First-principles data

With r2SCAN+rVV10 on rev-vdW-DF2 geometries, we obtain for single Ni atom on freestanding 1H-TaS₂ monolayer with one S vacancy in the top S layer (remark: not checked against measurements; noisy, as this method makes the sheet falsely magnetic) a crossing barrier from the upper face to the lower face, with the landed adatom as initial state of 1.69 eV, an energy barrier for penetration through the sheet from below, measured from the landing site of 2.24 eV and a through-sheet diffusion barrier from the deepest site of 2.24 eV.
With rev-vdW-DF2 on r2SCAN+rVV10 geometries, we obtain for one Fe atom on free-standing pristine monolayer 1T-TiS2 (remark: not checked against measurements) a through-plane migration barrier across the sheet from the landing site of 1.91 eV.
Calculations on single gold atom on free-standing graphene with a four-atom vacancy centred on one C with its three neighbours, its 6 edge atoms each bonded to one H with r2SCAN+rVV10 (remark: not checked against measurements; the highest hop lies on one face, not in the crossing) yield a through-plane migration barrier across the sheet from the landing site of 1.25 eV.
Calculations on single Ta atom on free-standing ML 1T-ZrS₂ with a top-bottom S vacancy pair at the shortest possible separation with RPBE on r2SCAN+rVV10 geometries (remark: not checked against measurements; the empty opening is metastable; a trap on the path costs more to leave) yield a through-plane migration barrier across the sheet from the landing site of 1.22 eV.
With RPBE on r2SCAN+rVV10 geometries, we obtain for GaSe monolayer, free-standing, with one top-side Se point vacancy and one Zn atom (remark: not checked against measurements; a trap on the path costs more to leave; from below, a trap on the path costs more to leave) a crossing barrier from the upper face to the lower face, with the landed adatom as initial state of 1.33 eV and an energy barrier for penetration through the sheet from below, measured from the landing site of 1.27 eV.
With r2SCAN+rVV10, we obtain for one Co atom on free-standing monolayer 1H-MoSe2 with one Mo vacancy (remark: not checked against measurements; the atom falls into the opening, which then holds it; leaving the opening costs more) a through-plane migration barrier across the sheet from the landing site of 0.00 eV.
Calculations on one Rh adatom on free-standing monolayer 1H-MoS₂ with three vacant S columns around one ring with r2SCAN+rVV10 (remark: not checked against measurements; assumes that the spin changes freely; leaving the opening costs more) yield a through-plane migration barrier across the sheet from the landing site of 0.96 eV.
Calculations on isolated Ru atom on defective free-standing ML 1T-TiS₂ (one V_S, upper S sublayer) with rev-vdW-DF2 on r2SCAN+rVV10 geometries (remark: not checked against measurements) yield a crossing barrier from the upper face to the lower face, with the landed adatom as initial state of 0.90 eV and an energy barrier for penetration through the sheet from below, measured from the landing site of 1.42 eV.
Calculations on one Na atom on free-standing monolayer h-BN with a four-atom hole (one N and its three neighbours) whose 6 rim atoms are replaced by O with r2SCAN+rVV10 (remark: not checked against measurements; the atom falls into the opening, which then holds it; leaving the opening costs more) yield a through-plane migration barrier across the sheet from the landing site of 0.00 eV.
With RPBE on r2SCAN+rVV10 geometries, we obtain for one Sb atom on free-standing monolayer InSe with one Se vacancy in the upper face (remark: not checked against measurements; may not be converged) a crossing barrier from the upper face to the lower face, with the landed adatom as initial state of 2.34 eV and an energy barrier for penetration through the sheet from below, measured from the landing site of 0.52 eV.
With RPBE on r2SCAN+rVV10 geometries, we obtain for single Re atom on free-standing ML 1T-HfS₂ with a top-bottom S vacancy pair at the shortest possible separation (remark: not checked against measurements; leaving the opening costs more) a through-plane migration barrier across the sheet from the landing site of 1.23 eV.
Calculations on one Al atom on free-standing monolayer 1H-WSe2 with two neighbouring Se vacancies in the upper face with HSE06+rVV10 on r2SCAN+rVV10 geometries (remark: not checked against measurements) yield a crossing barrier from the upper face to the lower face, with the landed adatom as initial state of 3.16 eV and an energy barrier for penetration through the sheet from below, measured from the landing site of 1.86 eV.